First-principles data

According to transition-state theory on RPBE//r²SCAN+rVV10, the ligand transfer F* + ZrCl4 → Cl* + ZrFCl3, which hands Cl to a top Si atom (originally bonded to 3 O and 1 F) on F-covered α-cristobalite SiO$_2$(101), 4.9 F per nm² (1.63 nm² cell) (remark: r2SCAN+rVV10 missed its lab check on barriers; a higher saddle may lie on the way) has a log10 of the rate of crossing the barrier in s⁻¹ (from the gas at 1 Torr, per free site, 150 °C) of -21.0, a log10 of the rate of crossing the barrier in s⁻¹ (from the gas at 1 Torr, per free site, 250 °C) of -16.9 and a log10 of the rate of crossing the barrier in s⁻¹ (from the gas at 1 Torr, per free site, 350 °C) of -14.2.